Simulation summary

When Al(CH3CH(CH2)CH3)(dmap) adsorbed on Al/Ni-terminated NiAl(110) (dmap: 1-dimethylamino-2-propoxide) is calculated with rev-vdW-DF2, the shortest interfacial Al–Ni bond, adsorbate Al to surface Ni is 2.39 Å, the d_min(Al_ads-Al_surf) is 2.91 Å, the shortest interfacial O–Al bond, adsorbate O to surface Al is 1.92 Å, the d(Al–C) in the adsorbate is 2.00 Å, the longest C–C bond in the adsorbed species is 1.53 Å and the d(Al–O) in the adsorbate is 1.87 Å.